Computed values

Within r²SCAN0, anti-CdI2-type ditantalum carbide is found to have a lattice constant a of 3.102 Å and a lattice constant c of 4.914 Å. In experiments on it, a = 3.1, c = 4.94 Å (CdI2 type (C6)).
Tl2Te3 in Cc was studied in vdW-DF2, where its lattice constant a equals 12.535 Å, its lattice constant b equals 7.226 Å, its lattice constant c equals 10.933 Å and its cell angle β equals 121.85 degrees.